Computed values

We ran r²SCAN on Ta₄NbV₃W₄Mo₄ (Amm2, No. 38) and found that its cell volume per atom is 15.9 Å³ per atom.